r2SCAN gives TmFe4Ge2 (Pnnm) a Bader partial charge averaged over Tm sites of 1.60 e, a Bader partial charge averaged over Fe sites of 0.03 e and a Bader partial charge averaged over Ge sites of -0.86 e.
r²SCAN+U gives CaCu$_3$Mn$_3$RuO$_{12}$ (R-3, no. 148) a Bader partial charge averaged over Ca sites of 1.61 e, a Bader partial charge averaged over Cu sites of 1.22 e, a Bader partial charge averaged over Mn sites of 1.97 e, a Bader partial charge averaged over Ru sites of 2.06 e and a Bader partial charge averaged over O sites of -1.10 e.
r2SCAN predicts that intermetallic LaPdCuAl$_5$ (Imm2, no. 44) has a Bader partial charge averaged over La sites of 1.46 e, a Bader partial charge averaged over Pd sites of -3.60 e, a Bader partial charge averaged over Cu sites of -2.64 e and a Bader partial charge averaged over Al sites of 0.96 e.
r2SCAN predicts that calcium nickel aluminum silicide (Ca$_2$NiAl$_4$Si$_2$) (I4/mmm, no. 139) has a Bader partial charge averaged over Ca sites of 1.31 e, a Bader partial charge averaged over Ni sites of -4.05 e, a Bader partial charge averaged over Al sites of 1.62 e and a Bader partial charge averaged over Si sites of -2.52 e.
r²SCAN+U gives VAsO$_2$ (C2/m, no. 12) a Bader partial charge averaged over V sites of 1.92 e, a Bader partial charge averaged over As sites of 0.63 e and a Bader partial charge averaged over O sites of -1.27 e.
r2SCAN predicts that Rb$_2$Mg(SO$_4$)$_2$·6H$_2$O (P2$_1$/c, no. 14) has a Bader partial charge averaged over Rb sites of 0.91 e, a Bader partial charge averaged over Mg sites of 1.78 e, a Bader partial charge averaged over H sites of 0.64 e, a Bader partial charge averaged over S sites of 4.06 e and a Bader partial charge averaged over O sites of -1.39 e.
r2SCAN gives TiCu2Zn3 (P4/mmm) a Bader partial charge averaged over Ti sites of 1.03 e, a Bader partial charge averaged over Cu sites of -0.19 e and a Bader partial charge averaged over Zn sites of -0.22 e.
r2SCAN gives intermetallic W$_3$Cr (Fm-3m, no. 225) a Bader partial charge averaged over W sites of -0.14 e and a Bader partial charge averaged over Cr sites of 0.43 e.
r²SCAN+U+rVV10 gives (H$_3$O)Cr(H$_5$O$_2$)F$_5$·2H$_2$O (Pc, no. 7) a Bader partial charge averaged over Cr sites of 2.08 e, a Bader partial charge averaged over O sites of -1.26 e, a Bader partial charge averaged over H sites of 0.66 e and a Bader partial charge averaged over F sites of -0.75 e.
r2SCAN gives intermetallic Y$_2$MnIr$_2$ (Immm, no. 71) a Bader partial charge averaged over Y sites of 1.68 e, a Bader partial charge averaged over Mn sites of 0.39 e and a Bader partial charge averaged over Ir sites of -1.87 e.
r²SCAN+rVV10 predicts that anti-Th3P4-type La$_4$Sb$_3$ has a Bader partial charge averaged over La sites of 1.32 e and a Bader partial charge averaged over Sb sites of -1.76 e.
r²SCAN+rVV10 predicts that Ba3SiS5 (I4/mcm) has a Bader partial charge averaged over Ba sites of 1.50 e, a Bader partial charge averaged over Si sites of 2.74 e and a Bader partial charge averaged over S sites of -1.45 e.
r2SCAN gives Sc3SiC (P4/mbm) a Bader partial charge averaged over Sc sites of 1.55 e, a Bader partial charge averaged over Si sites of -2.29 e and a Bader partial charge averaged over C sites of -2.35 e.
r2SCAN predicts that strontium rhodium arsenide (SrRh$_4$As$_3$) (P4/mmm, no. 123) has a Bader partial charge averaged over Sr sites of 1.44 e, a Bader partial charge averaged over Rh sites of -0.21 e and a Bader partial charge averaged over As sites of -0.20 e.
r2SCAN predicts that intermetallic Sc$_2$ZrRu$_3$ (P-3m1, no. 164) has a Bader partial charge averaged over Sc sites of 1.50 e, a Bader partial charge averaged over Zr sites of 1.48 e and a Bader partial charge averaged over Ru sites of -1.49 e.
r2SCAN gives CaH4C4O6 (C2221) a Bader partial charge averaged over Ca sites of 1.69 e, a Bader partial charge averaged over H sites of 0.36 e, a Bader partial charge averaged over C sites of 1.14 e and a Bader partial charge averaged over O sites of -1.28 e.
r2SCAN gives niobium copper silicide (NbCuSi) (I4/mmm, no. 139) a Bader partial charge averaged over Nb sites of 0.98 e, a Bader partial charge averaged over Cu sites of -0.25 e and a Bader partial charge averaged over Si sites of -0.73 e.
r²SCAN+rVV10 gives La$_8$Sb$_4$AsTe$_3$ (R-3m, no. 166) a Bader partial charge averaged over La sites of 1.58 e, a Bader partial charge averaged over Sb sites of -1.67 e, a Bader partial charge averaged over As sites of -1.77 e and a Bader partial charge averaged over Te sites of -1.38 e.
r²SCAN+rVV10 gives potassium silver titanium telluride (K$_2$Ag$_2$TiTe$_4$) (C222, no. 21) a Bader partial charge averaged over K sites of 0.82 e, a Bader partial charge averaged over Ag sites of 0.03 e, a Bader partial charge averaged over Ti sites of 1.47 e and a Bader partial charge averaged over Te sites of -0.80 e.
r²SCAN+rVV10 gives La$_6$SbP$_2$Te$_3$ (C2/m, no. 12) a Bader partial charge averaged over La sites of 1.58 e, a Bader partial charge averaged over Sb sites of -1.65 e, a Bader partial charge averaged over P sites of -1.90 e and a Bader partial charge averaged over Te sites of -1.35 e.
r2SCAN gives silver lead phosphide (Ag$_4$PbP$_{10}$) (R3m, no. 160) a Bader partial charge averaged over Ag sites of 0.16 e, a Bader partial charge averaged over Pb sites of 0.71 e and a Bader partial charge averaged over P sites of -0.14 e.
r2SCAN predicts that ordered MgIn$_{3.75}$Ga$_{0.25}$ (P4/mmm, no. 123) has a Bader partial charge averaged over Mg sites of 1.44 e, a Bader partial charge averaged over In sites of -0.38 e and a Bader partial charge averaged over Ga sites of -0.11 e.
r2SCAN gives hafnium vanadium tin antimonide (Hf$_{10}$VSnSb$_4$) (I422, no. 97) a Bader partial charge averaged over Hf sites of 0.91 e, a Bader partial charge averaged over V sites of -0.58 e, a Bader partial charge averaged over Sn sites of -1.82 e and a Bader partial charge averaged over Sb sites of -1.68 e.
r2SCAN predicts that barium silver gold germanide (Ba$_2$AgAu$_4$Ge$_3$) (P-4m2, no. 115) has a Bader partial charge averaged over Ba sites of 1.34 e, a Bader partial charge averaged over Ag sites of -0.02 e, a Bader partial charge averaged over Au sites of -0.73 e and a Bader partial charge averaged over Ge sites of 0.09 e.
r2SCAN gives barium strontium titanium oxide (Ba$_2$SrTi$_3$O$_9$) (Cmm2, no. 35) a Bader partial charge averaged over Ba sites of 1.57 e, a Bader partial charge averaged over Sr sites of 1.64 e, a Bader partial charge averaged over Ti sites of 2.31 e and a Bader partial charge averaged over O sites of -1.30 e.
r2SCAN gives intermetallic Y$_2$Rh$_2$In$_3$ (C2/m, no. 12) a Bader partial charge averaged over Y sites of 1.65 e, a Bader partial charge averaged over Rh sites of -1.45 e and a Bader partial charge averaged over In sites of -0.13 e.
r2SCAN predicts that LiPF6 (R-3) has a Bader partial charge averaged over Li sites of 0.94 e, a Bader partial charge averaged over P sites of 4.01 e and a Bader partial charge averaged over F sites of -0.82 e.
r²SCAN+rVV10 predicts that Pb(IO3)2 (Pbcn) has a Bader partial charge averaged over Pb sites of 1.52 e, a Bader partial charge averaged over I sites of 2.72 e and a Bader partial charge averaged over O sites of -1.16 e.
r2SCAN predicts that Ca2RhGa (P21/m) has a Bader partial charge averaged over Ca sites of 1.33 e, a Bader partial charge averaged over Rh sites of -1.86 e and a Bader partial charge averaged over Ga sites of -0.79 e.
r2SCAN predicts that SrBiO3 (C2/c) has a Bader partial charge averaged over Sr sites of 1.63 e, a Bader partial charge averaged over Bi sites of 2.24 e and a Bader partial charge averaged over O sites of -1.29 e.
r²SCAN+rVV10 gives Cs2S (Pnma) a Bader partial charge averaged over Cs sites of 0.74 e and a Bader partial charge averaged over S sites of -1.48 e.
r²SCAN+U gives rubidium sodium nickel fluoride (Rb$_2$NaNiF$_6$) (I4/mmm, no. 139) a Bader partial charge averaged over Rb sites of 0.91 e, a Bader partial charge averaged over Na sites of 0.91 e, a Bader partial charge averaged over Ni sites of 1.74 e and a Bader partial charge averaged over F sites of -0.74 e.